DFT results

Crystal; Symmetry; Functional; Result
Cd4SeTe3; P4/mmm; PET-OMat-S (machine-learned potential); "elastic constant C44 18.67 GPa; Poisson's ratio (Hill average) 0.291; longitudinal speed of sound in a polycrystal 3.324 km/s; transverse speed of sound in a polycrystal 1.805 km/s; elastic Debye temperature 198.3 K"
trigonal ordered ZnS0.75Te0.25; P3m1; Stillinger-Weber (force field); "elastic constant C44 25.90 GPa; Poisson's ratio (Hill average) 0.349; longitudinal speed of sound in a polycrystal 5.842 km/s; transverse speed of sound in a polycrystal 2.812 km/s; elastic Debye temperature 334.9 K"
trigonal Cu2 Ga1 O4 Sc1; P-3m1; SevenNet-0 (machine-learned potential); elastic constant C44 15.74 GPa
rhombohedral Bi1 Li2 Nb1 O6; R3; MACE-MPA-0 (machine-learned potential); "elastic constant C44 17.93 GPa; Poisson's ratio (Hill average) 0.327; longitudinal speed of sound in a polycrystal 4.556 km/s; transverse speed of sound in a polycrystal 2.308 km/s; elastic Debye temperature 332.4 K"